Computed values

With r²SCAN, we obtain for Pd8Ir (I4/mmm) (remark: metallic, and in good metals electrons carry most of the heat) a Pugh's ratio B/G of 2.86, a speed of longitudinal sound waves of 4.71 km s⁻¹, a speed of sound (transverse waves) of 2.30 km s⁻¹, a mean sound velocity v_m of 2.59 km s⁻¹, a Debye characteristic temperature of 313 K and a minimum lattice thermal conductivity of 0.86 W m⁻¹ K⁻¹.
Calculations on Pt2RuHf (P4/mmm) with r²SCAN yield an ε_2^inter(3 eV) of 31 and an ε_2^inter(5 eV) of 12.
Calculations on Y6PS5 (C2/m) with r²SCAN yield a real relative permittivity (n² − k²) at 633 nm of -5.2 and an imaginary part of the dielectric function at 633 nm of 1.4.
With r²SCAN, we obtain for BaCaAu2Ga2 (P-3m1) (remark: metallic, and in good metals electrons carry most of the heat) a Pugh's ratio B/G of 3.01, a speed of longitudinal sound waves of 3.21 km s⁻¹, a speed of sound (transverse waves) of 1.54 km s⁻¹, a mean sound velocity v_m of 1.73 km s⁻¹, a Debye characteristic temperature of 177 K and a minimum lattice thermal conductivity of 0.41 W m⁻¹ K⁻¹.
With r²SCAN+U, we obtain for FeGa2P3O12 (C2) a m_h* (5° from a) of 32 m_e.
With r²SCAN+rVV10, we obtain for C14H16N2O6Zn (P21/c) a C44 of 10.1 GPa, a C55 of 13.8 GPa, a C66 of 9.4 GPa, a C15 of 14.5 GPa, a C25 of 4.4 GPa and a C35 of 8.1 GPa.
With r²SCAN, we obtain for LaRhIr2Ga4 (R-3m) a DOS at the Fermi level of 0.36 per eV per atom.
Calculations on anhydrite-type NaClO4 with r²SCAN yield a mean Bader charge on sodium atoms of 0.92 e, a mean Bader charge on chlorine atoms of 3.38 e and a mean Bader charge on oxygen atoms of -1.08 e.
Calculations on GaZnPt (P42/mmc) with r²SCAN yield a CIELAB lightness L* of 91, a color coordinate a* of -3, a b* value of 12 and a CIE 1976 a,b chroma of 12.
With r²SCAN, we obtain for BaCuGe2 (R-3m) an ε_2^inter(0.5 eV) of 15, an ε_2^inter(0.75 eV) of 18, an ε_2^inter(1 eV) of 21, an ε_2^inter(1.25 eV) of 25, an ε_2^inter(1.5 eV) of 22 and an ε_2^inter(2 eV) of 17.
With r²SCAN+rVV10 shifted to the HSE06 gap, we obtain for Cu2Sr2Cl7 (C2/m) a calculated excess of the optical onset over the energy gap of 0.00 eV, an E_onset (direct absorption, α = 10/μm) of 1.44 eV, a direct-transition absorption coefficient α(589 nm) of 0.078 per μm and a maximum theoretical PV efficiency for a 0.5-micrometer-thick absorber (direct absorption only) of 24.3 %.
Calculations on C4H21NO6 (P21/m) with r²SCAN with spin–orbit coupling yield a spin splitting of the valence band of 0.00 meV, a spin-splitting parameter α of the valence band of 0.00 eV Å, a conduction-band spin splitting of 0.00 meV and a CB spin-splitting coefficient α of 0.00 eV Å.